We ran r2SCAN+rVV10 on r2SCAN geometries on Ru interstitial in a-SiBCN with 8% H (charge 0, mean over cells) (remark: not checked against measurements; the glass is a bond-switching model; the guest binds to a flaw of the glass in some cells; a saddle is unconfirmed; may be too low, as a lower state was found; an electronic state is unsure) and found that its barrier to migrate 10 Å from its lowest site is 4.05 eV.
When an extra Mo atom in amorphous Zn2SiO4 (charge +3, mean over cells) is calculated with r²SCAN (remark: not checked against measurements; a learned potential made the glass; a saddle is unconfirmed), the barrier to migrate 10 Å from its lowest site is 4.10 eV.
We ran DD-PBE0 on r2SCAN geometries on a single Na interstitial in amorphous SiOₓ, x = 1.75 (charge +1, mean over cells) (remark: not checked against measurements; the glass is a bond-switching model) and found that its barrier to migrate 10 Å from its lowest site is 0.64 eV.
We ran r2SCAN+rVV10 on r2SCAN geometries on an extra Sb atom in fluorosilicate glass (SiOF) with 7% F (charge 0, mean over cells) (remark: not checked against measurements; the glass is a bond-switching model) and found that its barrier to migrate 10 Å from its lowest site is 1.86 eV.
We ran r²SCAN on Mo interstitial in a-SiBCN with 8% H (charge 0, mean over cells) (remark: not checked against measurements; the glass is a bond-switching model; the guest binds to a flaw of the glass in some cells; a lower path may be missing; an electronic state is unsure) and found that its barrier to migrate 10 Å from its lowest site is 4.72 eV.
We ran PBEsol on r2SCAN geometries on an extra Ni atom in amorphous CaMgSi2O6 (charge 0, mean over cells) (remark: not checked against measurements; a learned potential made the glass) and found that its barrier to migrate 10 Å from its lowest site is 1.90 eV.
We ran PBEsol on r2SCAN geometries on a single interstitial Ru atom in a-La2Si2O7 (charge 0, mean over cells) (remark: not checked against measurements; a learned potential made the glass) and found that its barrier to migrate 10 Å from its lowest site is 2.05 eV.
We ran HSE06 on r2SCAN geometries on an extra Cu atom in amorphous La2Hf2O7 (charge 0, mean over cells) (remark: not checked against measurements; a learned potential made the glass; charge or spin leaves the guest in some cells) and found that its barrier to migrate 10 Å from its lowest site is 1.53 eV.
When an interstitial Na atom in hydrogenated amorphous carbon (a-C:H) containing 36 at.% H (charge +1, mean over cells) is calculated with DD-PBE0 on r2SCAN geometries (remark: not checked against measurements; the glass is a bond-switching model), the barrier to migrate 10 Å from its lowest site is 0.86 eV.
We ran HSE06 on r2SCAN geometries on an extra Cu atom in hydrogenated amorphous silicon carbonitride (SiCN:H) with 39% H (charge +1, mean over cells) (remark: not checked against measurements; the glass is a bond-switching model) and found that its barrier to migrate 10 Å from its lowest site is 1.34 eV.
We ran r²SCAN on a single interstitial Ru atom in a-HfO2 (charge 0, mean over cells) (remark: not checked against measurements; a learned potential made the glass; a lower path may be missing) and found that its barrier to migrate 10 Å from its lowest site is 3.17 eV.
When an interstitial K atom in porous organosilicate glass (SiCOH) with two methyls per three Si atoms (charge +1, mean over cells) is calculated with PBEsol on r2SCAN geometries (remark: not checked against measurements; the glass is a bond-switching model), the barrier to migrate 10 Å from its lowest site is 0.52 eV.
We ran PBEsol on r2SCAN geometries on Cu_i in a-SiN:H ([H] = 20 at.%) (charge 0, mean over cells) (remark: not checked against measurements; the glass is a bond-switching model; charge or spin leaves the guest in some cells; the guest binds to a flaw of the glass in some cells) and found that its barrier to migrate 10 Å from its lowest site is 1.58 eV.
When an extra Cu atom in amorphous MgAl2O4 (charge +1, mean over cells) is calculated with DD-PBE0 on r2SCAN geometries (remark: not checked against measurements; a learned potential made the glass), the barrier to migrate 10 Å from its lowest site is 1.52 eV.
When an extra Co atom in fluorosilicate glass (SiOF) with 7% F (charge +1, mean over cells) is calculated with r2SCAN+rVV10 on r2SCAN geometries (remark: not checked against measurements; the glass is a bond-switching model), the barrier to migrate 10 Å from its lowest site is 0.55 eV.
We ran PBEsol on r2SCAN geometries on an extra Mg atom in hydrogenated amorphous silicon carbide (SiC:H) with 42% H (charge 0, mean over cells) (remark: not checked against measurements; the glass is a bond-switching model; charge or spin leaves the guest in some cells) and found that its barrier to migrate 10 Å from its lowest site is 2.14 eV.